crystal & symmetry & functional & remark & hole conductivity effective mass (directional harmonic mean) [mₑ] \\
\hline
calcium zinc oxide CaZn2O3 & C2, #5 & PBE & doubtful & 2.518 \\
La2ZrN2S2 & P-6m2 & vdW-DF-cx & doubtful: the gap is so narrow that the bands may be inverted & 0.205 \\